Crystal; Symmetry; Functional; Lowest optical phonon frequency at Γ (imaginary shown as negative) [cm⁻¹]
Mg2AuAs; Fm-3m; MACE-MPA-0 (machine-learned potential); 82.99